Simulation summary

rVV10 gives AlB2Sb3 [P3m1, no. 156] a density of states within about 0.4 eV of the Fermi energy of 0.361 states/eV per atom. GGA-PBE gives TiWAl4 [F222] a magnetization M of 0.15 μB per atom.